| crystal | symmetry | case | theory | result |
|---|---|---|---|---|
| ordered Sc0.75In0.25N | Pmmm | - | LDA | lattice parameter a 3.173 Å; b-axis length 4.482 Å; lattice constant c 6.308 Å |
| (10-10)-oriented ReMo surface | R-3m | 6.4 Å thin film | PBE | DOS within ~0.2 eV of EF 1.145 states/eV per atom |
| (100)-oriented ordered NiGe0.5Si0.5 surface | P2_1 | 9.2 Å thin film | PBE | DOS within ~0.2 eV of EF 0.375 states/eV per atom |
| InAl2N3 | P3m1 | (11-20) surface, 6.5 Å film | PBE | IP 5.33 eV |